Calculated properties

[DFT-HSE06] low quartz (silica), interstitial B, charge +2, spin 1/2, about C1 symmetry, nucleus: O with 2 Si at 1.59 to 1.63 Å, 2.67 Å from the atom with the most spin (remark: this charge is never the stable one): principal ¹⁷O hyperfine value (smallest in size) = -20.0 MHz, principal ¹⁷O hyperfine value (middle in size) = -20.2 MHz, principal ¹⁷O hyperfine value (largest in size) = -44.2 MHz, core-polarization part of the isotropic ¹⁷O hyperfine coupling = 5.92 MHz
[DFT-HSE06] MgO (Fm-3m), P on O's site, charge +2, spin 1/2, about C2 symmetry, nucleus: O with 6 Mg at 1.94 to 2.14 Å, 3.15 Å from the atom with the most spin, mean of 2 alike (remark: this charge is never the stable one): principal ¹⁷O hyperfine value (smallest in size) = 1.45 MHz, principal ¹⁷O hyperfine value (middle in size) = 1.58 MHz, principal ¹⁷O hyperfine value (largest in size) = 1.71 MHz, core-polarization part of the isotropic ¹⁷O hyperfine coupling = -0.22 MHz
[DFT-HSE06] alpha-alumina, H–H defect pair (H(i)–H(i)), charge +1, spin 1/2, about C1 symmetry, nucleus: O with 4 Al at 1.87 to 2.01 Å and 1 H at 1.94 Å, 1.94 Å from the atom with the most spin (remark: this charge is never the stable one): principal ¹⁷O hyperfine value (smallest in size) = -22.6 MHz, principal ¹⁷O hyperfine value (middle in size) = -22.7 MHz, principal ¹⁷O hyperfine value (largest in size) = -53.3 MHz, core-polarization part of the isotropic ¹⁷O hyperfine coupling = 7.74 MHz
[DFT-HSE06] HZO (HfZrO4) (Pc), Hf-site Fe, polar orthorhombic phase, Hf and Zr in alternate (001) planes, charge 0, spin 3, about C1 symmetry, nucleus: O with 1 Hf at 2.04 Å, 1 Fe at 2.07 Å and 1 Zr at 2.15 Å, 2.07 Å from the atom with the most spin (remark: a lower, rearranged state exists): principal ¹⁷O hyperfine value (smallest in size) = -6.23 MHz, principal ¹⁷O hyperfine value (middle in size) = -10.9 MHz, principal ¹⁷O hyperfine value (largest in size) = -15.6 MHz, core-polarization part of the isotropic ¹⁷O hyperfine coupling = 3.79 MHz
[DFT-HSE06] monoclinic hafnium oxide, Hf-site Na, charge -2, spin 1/2, about C1 symmetry, nucleus: O with 1 O at 2.15 Å and 4 Hf at 2.19 to 2.31 Å, 2.15 Å from the atom with the most spin (remark: this charge is never the stable one): principal ¹⁷O hyperfine value (smallest in size) = -22.4 MHz, principal ¹⁷O hyperfine value (middle in size) = -23.1 MHz, principal ¹⁷O hyperfine value (largest in size) = -158 MHz, core-polarization part of the isotropic ¹⁷O hyperfine coupling = 38.1 MHz
[DFT-HSE06] monoclinic zirconia, Zr-site Ti, charge +1, spin 1/2, about C1 symmetry, nucleus: O with 3 Zr at 2.16 to 2.24 Å and 1 Ti at 2.29 Å, 2.85 Å from the atom with the most spin (remark: a lower, rearranged state exists): principal ¹⁷O hyperfine value (smallest in size) = -0.47 MHz, principal ¹⁷O hyperfine value (middle in size) = -0.48 MHz, principal ¹⁷O hyperfine value (largest in size) = -10.3 MHz, core-polarization part of the isotropic ¹⁷O hyperfine coupling = 2.52 MHz
[DFT-HSE06] beta-gallium oxide (C2/m), F–vacancy defect pair (F(O)–V(Ga)), charge +1, spin 3/2, on the Ga site with 4 O at a mean 1.84 Å and the O site with 3 Ga at a mean 1.91 Å, about Cs symmetry, nucleus: O with 3 Ga at 2.01 to 2.06 Å, 3.03 Å from the atom with the most spin (remark: the ground state is unsure): principal ¹⁷O hyperfine value (smallest in size) = 26.5 MHz, principal ¹⁷O hyperfine value (middle in size) = 26.6 MHz, principal ¹⁷O hyperfine value (largest in size) = -103 MHz, core-polarization part of the isotropic ¹⁷O hyperfine coupling = 37.0 MHz
[DFT-HSE06] IGZO (InGaZnO4) (P2/m), Ga-site Ag, Ga and Zn ordered in rows, charge +1, spin 1/2, about Cs symmetry, nucleus: O with 1 Ga at 1.86 Å, 1 Ag at 2.00 Å and 1 Zn at 2.02 Å, 3.48 Å from the atom with the most spin, mean of 2 alike: principal ¹⁷O hyperfine value (smallest in size) = 6.51 MHz, principal ¹⁷O hyperfine value (middle in size) = 8.66 MHz, principal ¹⁷O hyperfine value (largest in size) = -24.0 MHz, core-polarization part of the isotropic ¹⁷O hyperfine coupling = 7.92 MHz